Simulation summary

PBEsol run on MgWO4 (110) surface (I41/amd, #141), 9.5 Å film finished: ionization potential = 7.27 eV